Crystal, Space group, System, Functional, Result
TlBiO₃, R3c, -, HSE06, smallest HSE06 direct gap between the first and second conduction bands near the band edge (up to 5 eV) 1.26 eV
Ba₃CaRu₂O₉, P6₃/mmc, Coᵢ defect, r2SCAN, binding energy of an extra cobalt atom to the host lattice -1.71 eV; ΔV_rel(Co_i) 16.3 Å^3; change in total magnetization of the cell upon insertion of one Co atom 1 μ_B
ScMo2O6, P-1, -, r²SCAN+U+rVV10, bulk modulus B_0 223 GPa
Cr₅Se₈, C2/m, -, optB88-vdW, crystal density 5.75 g cm⁻³; signed distance to the hull of all other phases (positive above) 18 meV/atom; total density of states (TDOS) at E_F 0.31 per eV per atom
Ba₄Nb₂O₉, P321, -, r2SCAN, stabilization energy due to electron self-trapping 0.57 eV; energy of the self-trapped electron level below the conduction band edge 1.65 eV; self-trapping energy of a metal- or metalloid-centered electron polaron 0.57 eV
Ti3AlN, Cmcm, -, LDA, bulk modulus B_0 164 GPa
Ba₂Cu₂S₃, C2/m, -, r2SCAN, r2SCAN high-frequency relative permittivity 6.09
LuYO₂(O₂), Cm, "Va_Y⁰ defect, Y-rich", r2SCAN, defect formation energy 13.65 eV